Cu in Fm-3m, ordered substitutional alloy with Ru occupying 1/16 of the Cu sites, neutral Im-3m Cu15Ru cell | r2SCAN (remark: good to about 1 Å³) | ΔV per Ru atom vs. the undoped host 3.0 Å3